Calculated properties

## Si vacancy with added 2 H near the interface of SiO2 on the polar faces of 4H-SiC, distance from interface 1 0.7 Å, within 4H-SiC, (0001) Si-face in contact with SiO₂
HISS results
remark: one site in one model; the passivant doesn't stay bonded at the defect; the defect moves or rebonds away from this site; includes a wider rearrangement of the stack; its depth differs with its charge; a broken-symmetry spin state; the same calculation in HSE06 missed its lab check
thermodynamic charge-state transition energy (+4/0) measured from the valence band top of 4H-SiC: 0.34 eV